DFT results

MgZnO2(Pmc21):Sb_Mg 6.25%, 1.3×10²¹ cm⁻³, ordered alloy, charge-neutral dopants repeated periodically, cell at the pristine-host r2SCAN lattice, dopant site symmetry m (Cs), spin-orbit omitted; DFT-r2SCAN (remark: not checked against measurements; another form is close in energy, and other methods may prefer it); electron Fermi energy (E_F − E_c) from the unperturbed host band structure at the same carrier concentration 1.096 eV; DOS at the Fermi level in the rigid-band approximation (undoped host, same electron density) 2.3e+21 per eV per cm³
anatase TiO2:Ta (I41/amd) with Ta_Ti on 3.12% of Ti sites, 9.1×10²⁰ cm⁻³, periodic neutral impurities, r2SCAN lattice of the undoped host, spin-orbit coupling neglected; LAK on r2SCAN geometries (remark: not checked against measurements); Fermi level relative to the conduction band minimum of the undoped host at the same electron concentration with a jellium background 0.308 eV
ZnTe (F-43m) with Br on 1.56% of the Te sites (2.8×10²⁰ cm⁻³), periodic array of neutral dopants, at the undoped r2SCAN+rVV10 lattice, no spin-orbit coupling; TASK on r2SCAN geometries (remark: not checked against measurements; the Fermi level is uncertain; the sampled k-points may miss some valleys); Fermi energy E_F above the conduction-band minimum (CBM) 0.508 eV
α-Ga2O3 (R-3c) with 1.56 % of the Ga atoms substituted by Si, i.e. 6.5×10²⁰ Si per cm³, periodic neutral impurities, r2SCAN lattice of the undoped host, spin-orbit coupling neglected; DFT-r2SCAN (remark: not checked against measurements); Fermi energy E_F above the conduction-band minimum (CBM) 0.882 eV
α-Ga2O3 (R-3c) with Ge on 1.56% of the Ga sites (6.5×10²⁰ cm⁻³), periodic array of neutral dopants, at the undoped r2SCAN lattice, no spin-orbit coupling; LAK on r2SCAN geometries (remark: not checked against measurements); Fermi level relative to the conduction band minimum of the undoped host at the same electron concentration with a jellium background 0.865 eV
AlP (F-43m) with Si on 6.25% of the Al sites (1.5×10²¹ cm⁻³), periodic array of neutral dopants, at the undoped r2SCAN lattice, no spin-orbit coupling; TASK on r2SCAN geometries (remark: not checked against measurements); Fermi energy E_F above the conduction-band minimum (CBM) 0.502 eV
GaAlAs2 (P-4m2) at a substitutional S doping level of 1.4×10²¹/cm³ (6.25% of As positions), neutral dopants arranged periodically in an ordered alloy, fixed undoped r2SCAN cell, without spin-orbit interaction; DFT-r2SCAN (remark: not checked against measurements; the sampled k-points may miss some valleys); Fermi energy E_F above the conduction-band minimum (CBM) 0.521 eV
W_Ti-doped cubic SrTiO3 (Pm-3m) at 6.25% Ti-site occupancy (1.0×10^21 cm^-3), periodic neutral impurities, r2SCAN lattice of the undoped host, spin-orbit coupling neglected; TASK on r2SCAN geometries (remark: not checked against measurements); Fermi level relative to the conduction band minimum of the undoped host at the same electron concentration with a jellium background 0.209 eV